First-principles data

crystal & system & method & remark & switching barrier [meV per formula unit] & energy of the reversed state relative to the start, with the dopants left in place [meV per formula unit] \\
\hline
wurtzite GaN with 33.3% Sc on the cation sublattice & (0001) film at -3% biaxial strain, one quasi-random Ga32Sc16N48 cell, uniform polarization reversal through the layered hexagonal structure & DFT-PBEsol & not checked against measurements & 484.5 & 0.8 \\